First-principles data

gaseous RuO(OH), name: hydroxooxoruthenium
functional: ωB97M-V//ωB97X-D3(BJ)
remark: a ground state's spin is unsure
change in the cation's energy on relaxing from the neutral's geometry: -0.14 eV
change in the anion's energy on relaxing from the neutral's geometry: -0.10 eV

gaseous Ir(CO)2, name: dicarbonyliridium
functional: ωB97M-V//ωB97X-D3(BJ)
remark: a ground state's spin is unsure; the ion may have a lower form
change in the cation's energy on relaxing from the neutral's geometry: -0.21 eV

gaseous CoF2(NH2), name: amidodifluorocobalt
functional: ωB97M-V//ωB97X-D3(BJ)
remark: a ground state's spin is unsure
change in the cation's energy on relaxing from the neutral's geometry: -0.38 eV

gaseous Rh(acac)(C2H4)2, name: (acetylacetonato)bis(ethylene)rhodium
functional: ωB97M-V//ωB97X-D3(BJ)
change in the cation's energy on relaxing from the neutral's geometry: -0.30 eV

gaseous Ru(CO), name: carbonylruthenium
functional: ωB97M-V//ωB97X-D3(BJ)
change in the cation's energy on relaxing from the neutral's geometry: -0.27 eV

gaseous HfMe(NMe2), name: (dimethylamido)(methyl)hafnium
functional: ωB97M-V//ωB97X-D3(BJ)
remark: the spin-orbit correction may lower a closed shell slightly too much
change in the cation's energy on relaxing from the neutral's geometry: -0.22 eV

gaseous Si(NMe2)3, name: tris(dimethylamido)silicon
functional: ωB97M-V//ωB97X-D3(BJ)
change in the cation's energy on relaxing from the neutral's geometry: -1.39 eV
change in the anion's energy on relaxing from the neutral's geometry: -0.94 eV

gaseous HfCl2(OH), name: dichloro(hydroxo)hafnium
functional: ωB97M-V//ωB97X-D3(BJ)
change in the cation's energy on relaxing from the neutral's geometry: -0.25 eV
change in the anion's energy on relaxing from the neutral's geometry: -0.11 eV

gaseous Sb(vinyl)2, name: divinylantimony
functional: ωB97M-V//ωB97X-D3(BJ)
change in the cation's energy on relaxing from the neutral's geometry: -0.06 eV
change in the anion's energy on relaxing from the neutral's geometry: -0.08 eV

gaseous SbOBr3, name: tribromooxoantimony
functional: ωB97M-V//ωB97X-D3(BJ)
change in the cation's energy on relaxing from the neutral's geometry: -0.62 eV
change in the anion's energy on relaxing from the neutral's geometry: -1.01 eV

gaseous SnMe2(NH2)2, name: diamidodimethyltin
functional: ωB97M-V//ωB97X-D3(BJ)
change in the cation's energy on relaxing from the neutral's geometry: -0.70 eV

gaseous HfCl3(dmp), name: trichloro(3-dimethylaminopropyl)hafnium
functional: ωB97M-V//ωB97X-D3(BJ)
change in the cation's energy on relaxing from the neutral's geometry: -1.23 eV

gaseous HfCl3(SMe), name: trichloro(methanethiolato)hafnium
functional: ωB97M-V//ωB97X-D3(BJ)
change in the cation's energy on relaxing from the neutral's geometry: -0.53 eV
change in the anion's energy on relaxing from the neutral's geometry: -0.51 eV

gaseous Si(OH)(OEt), name: ethoxo(hydroxo)silicon
functional: ωB97M-V//ωB97X-D3(BJ)
change in the cation's energy on relaxing from the neutral's geometry: -0.63 eV

gaseous Fe(iPr-amd), name: (N,N'-diisopropylacetamidinato)iron
functional: ωB97M-V//ωB97X-D3(BJ)
remark: a ground state's spin is unsure
change in the cation's energy on relaxing from the neutral's geometry: -0.32 eV
change in the anion's energy on relaxing from the neutral's geometry: -0.10 eV

gaseous LuI, name: lutetium monoiodide
functional: ωB97M-V//ωB97X-D3(BJ)
change in the cation's energy on relaxing from the neutral's geometry: 0.01 eV

gaseous GaH2Cl, name: chlorodihydridogallium
functional: ωB97M-V//ωB97X-D3(BJ)
change in the cation's energy on relaxing from the neutral's geometry: -0.25 eV
change in the anion's energy on relaxing from the neutral's geometry: -0.51 eV

gaseous TaF3Cl2, name: dichlorotrifluorotantalum
functional: ωB97M-V//ωB97X-D3(BJ)
change in the cation's energy on relaxing from the neutral's geometry: -1.72 eV
change in the anion's energy on relaxing from the neutral's geometry: -0.78 eV

gaseous Sb(OH)3, name: trihydroxoantimony
functional: ωB97M-V//ωB97X-D3(BJ)
change in the cation's energy on relaxing from the neutral's geometry: -0.66 eV

gaseous Zn(nPr), name: propylzinc
functional: ωB97M-V//ωB97X-D3(BJ)
change in the cation's energy on relaxing from the neutral's geometry: -0.14 eV
change in the anion's energy on relaxing from the neutral's geometry: -0.08 eV

gaseous SiMe2(OMe)2, name: dimethoxydimethylsilane
functional: ωB97M-V//ωB97X-D3(BJ)
change in the cation's energy on relaxing from the neutral's geometry: -0.73 eV

gaseous Fe(OH)(Me-amd), name: (N,N'-dimethylacetamidinato)(hydroxo)iron
functional: ωB97M-V//ωB97X-D3(BJ)
change in the cation's energy on relaxing from the neutral's geometry: -0.16 eV

gaseous BeMe2, name: dimethylberyllium
functional: ωB97M-V//ωB97X-D3(BJ)
change in the cation's energy on relaxing from the neutral's geometry: -0.45 eV

gaseous WCl(NH2), name: amidochlorotungsten
functional: ωB97M-V//ωB97X-D3(BJ)
remark: a ground state's spin is unsure
change in the cation's energy on relaxing from the neutral's geometry: -0.58 eV
change in the anion's energy on relaxing from the neutral's geometry: -0.15 eV